Calculated properties

formula	space group	case	method	remark	computed direct gap E_g,dir [eV]
PtTe(101) slab	P42/mmc	film 13.6 angstroms in thickness	HSE06	-	1.026
LaPTe	-	(010) film, about 8 Å thick (on the ordered crystal's own axes), with Se for the outermost Te	HSE06	-	0.411
BaAg2GeS4(100) slab	I222	film 10.0 angstroms in thickness	rSCAN	doubtful: a label or description may not fit the structure that was computed	1.516
RuNbO4(001) slab	P-421m	film 11.5 angstroms in thickness	HISS	doubtful	1.028
Hf2Zr3Se10	C2/m	2D sheet, number of layers: 1	N12-SX	-	1.294
CuTeSeCl	P21/c	2D sheet, 3-layer stack	r2SCAN+D4	-	1.070
Sr2CdSb2	Cmc21	(110) surface, 9.1 Å film	HSE12	-	1.404
B2PSb	R3m	(11-20) surface, 10.4 Å film	r²SCAN	-	0.849